formula	system	functional	remark	initial-state In 1s core-level binding energy shift relative to the In average in the defect-free film [eV]	initial-state In 1s core-level binding energy shift relative to the same atom in the defect-free structure [eV]
amorphous phase of InGaZnO$_4$ (3 K/ps quench)	In atom (bonded to 5 O and 1 H; to 6 O without the defect; 2.13 Å from the defect) at an O vacancy holding one H (charge +1; as H on metal; the missing O was bonded to 3 In; nearest metals In at 2.1 Å, In at 2.1 Å, In at 2.2 Å, Zn at 2.9 Å and Ga at 3.4 Å)	r2SCAN meta-GGA	not checked against measurements; a learned potential made the glass; without the cell's charged background, about 0.2 eV higher per unit of positive charge; with the core hole its sign may differ	0.28	0.67
amorphous In-Ga-Zn oxide (In:Ga:Zn = 4:2:3)	In atom (bonded to 5 O and 1 H; to 5 O without the defect; 2.25 Å from the defect) at an O vacancy holding two H (charge +2; as one H on metal and a hydroxyl; the missing O was bonded to 3 In; nearest metals In at 2.1 Å, In at 2.5 Å, Zn at 2.8 Å, In at 2.9 Å and Zn at 3.4 Å)	r2SCAN meta-GGA	not checked against measurements; a learned potential made the glass; without the cell's charged background, about 0.2 eV higher per unit of positive charge; with the core hole its sign may differ	0.80	0.40
non-crystalline In-Zn oxide of metal composition In:Zn = 1:1	In atom (bonded to 5 O and 1 H; to 6 O without the defect; 2.14 Å from the defect) at an O vacancy holding one H (charge +1; as H on metal; the missing O was bonded to 3 In and 1 Zn; nearest metals Zn at 2.0 Å, In at 2.2 Å, In at 2.2 Å, In at 2.7 Å and Zn at 3.3 Å)	r2SCAN meta-GGA	not checked against measurements; a learned potential made the glass; without the cell's charged background, about 0.2 eV higher per unit of positive charge; with the core hole its sign may differ	0.37	0.33
amorphous In-Ga-Zn oxide (In:Ga:Zn = 2:1:1)	In atom (bonded to 5 O; 2.99 Å from the defect) at interstitial H (charge -1; as a hydroxyl; nearest metals Zn at 2.4 Å, Zn at 2.5 Å, In at 2.6 Å, In at 2.8 Å and In at 3.0 Å)	r2SCAN meta-GGA	not checked against measurements; a learned potential made the glass; metals trap two of the electrons, and in HSE06 such forms are almost never as stable as charge +1; without the cell's charged background, about 0.2 eV higher per unit of positive charge; with the core hole its sign may differ	0.17	-0.08
amorphous oxide with a metal composition of In:Ga:Zn = 1:3:2	In atom (bonded to 5 O; to 4 O without the defect; 2.66 Å from the defect) at interstitial H (charge -1; as a hydroxyl; nearest metals Zn at 2.6 Å, In at 2.6 Å, In at 2.7 Å, Ga at 3.0 Å and Ga at 3.1 Å)	r2SCAN meta-GGA	not checked against measurements; a learned potential made the glass; metals trap two of the electrons, and in HSE06 such forms are almost never as stable as charge +1; without the cell's charged background, about 0.2 eV higher per unit of positive charge; with the core hole its sign may differ	-0.52	-0.43
amorphous In2O3	In atom (neighbours O at 2.11, 2.15, 2.21, 2.25 and 2.31 Å; H at 1.90 Å; nearest metal In at 3.18 Å; 1.9 Å from the defect) at interstitial H (charge -1; as H on metal; nearest metals In at 1.9 Å, In at 2.0 Å, In at 2.8 Å, In at 2.8 Å and In at 3.1 Å)	r2SCAN meta-GGA	not checked against measurements; a learned potential made the glass; usually not the lowest form at this charge; includes a lasting rearrangement of the glass; without the cell's charged background, about 0.2 eV higher per unit of positive charge; with the core hole its sign may differ	0.01	-0.16
amorphous In-Ga-Zn oxide (In:Ga:Zn = 5:1:6)	In atom (bonded to 5 O; 3.11 Å from the defect) at interstitial H (charge -1; as a hydroxyl; nearest metals In at 2.6 Å, In at 2.7 Å, In at 2.7 Å, Zn at 2.8 Å and Ga at 2.9 Å)	r2SCAN meta-GGA	not checked against measurements; a learned potential made the glass; metals trap two of the electrons, and in HSE06 such forms are almost never as stable as charge +1; includes a lasting rearrangement of the glass; without the cell's charged background, about 0.2 eV higher per unit of positive charge; with the core hole its sign may differ	0.14	0.16
amorphous In-Ga-Zn oxide (In:Ga:Zn = 1:1:4)	In atom (bonded to 6 O; 3.33 Å from the defect) at an O vacancy holding one H (charge -1; as H on metal; the missing O was bonded to 1 In, 1 Ga and 1 Zn; nearest metals Ga at 2.0 Å, In at 2.1 Å, Zn at 2.4 Å, In at 3.2 Å and Zn at 3.5 Å)	r2SCAN meta-GGA	not checked against measurements; a learned potential made the glass; it may ionize in a larger cell; metals trap two of the electrons, and in HSE06 such forms are almost never as stable as charge +1; without the cell's charged background, about 0.2 eV higher per unit of positive charge; with the core hole its sign may differ	-0.05	0.07